DFT results

When SiC<sub>2</sub>O<sub>4</sub> (C2/c) is calculated with rVV10, the formation energy from the elements is -1.21 eV per atom.
We ran DFT-HSE06 on BaPbCu<sub>4</sub>O<sub>6</sub> (C2/m) and found that its arithmetic mean of the Voigt and Reuss shear moduli is 42.29 GPa, its Hill Young's modulus E<sub>H</sub> is 111.1 GPa, its max. Γ phonon freq. (computed cell) is 596.9 cm⁻¹, its Poisson's ratio (Voigt–Reuss–Hill average) is 0.314, its longitudinal sound speed in the polycrystalline material is 4.822 km s⁻¹ and its transverse elastic wave velocity in the polycrystal is 2.513 km s⁻¹.
We ran DFT-r2SCAN on CdAs2PbO6 (R3) and found that its min. optical phonon freq. at Γ (imag. as negative) is 58.12 cm⁻¹, its average high-frequency dielectric constant is 4.188 and its isotropically averaged refractive index n(λ → ∞) is 2.046.
When VW3 (P4/mmm) is calculated with DFT-HSE06 (remark: without LO-TO splitting), the maximum zone-center phonon frequency (no LO-TO splitting) is 305 cm⁻¹.
When KAgNaIrH<sub>6</sub> (F-43m) is calculated with DFT-r2SCAN, the theoretical bandgap is 3.44 eV.
When RbMg<sub>4</sub>P<sub>2</sub>Sb (P4/mmm) (on the lattice of RbMg4P2As) is calculated with r2SCAN+D3(BJ), the theoretical minimum direct band gap is 1.343 eV.
We ran AM05 on CaLaPdZn<sub>2</sub> (Imm2) (+2.4% biaxial strain in the (100) plane, other dimensions held) and found that its mean density of states in a window of roughly ±0.2 eV centred on E<sub>F</sub> is 0.724 states/eV per atom.
We ran DFT-HSE06 on ordered ZnS<sub>0.75</sub>Se<sub>0.25</sub> (P-4m2) and found that its theoretical bandgap is 3.03 eV.
When In<sub>2</sub>Al<sub>2</sub>N<sub>3</sub>As (Cmm2) (at 4.5 GPa) is calculated with DFT-r2SCAN, the mean atomic volume is 14.9 Å^3/atom.
When IrRhP<sub>2</sub>S<sub>2</sub> (P2<sub>1</sub>) is calculated with DFT-r2SCAN, the max. Γ phonon freq. (computed cell) is 470.4 cm⁻¹ and the mixing energy relative to IrPS and RhPS in the P213 structure is -0.616 meV/atom.
When ordered Cs<sub>0.5</sub>Na<sub>0.5</sub>HI<sub>2</sub> (I422) is calculated with DFT (LDA), the formation energy from the elements is -0.98 eV per atom.
When Ag<sub>2</sub>In (C2/c) is calculated with HISS, the mean density of states in a window of roughly ±0.2 eV centred on E<sub>F</sub> is 0.251 states/eV per atom.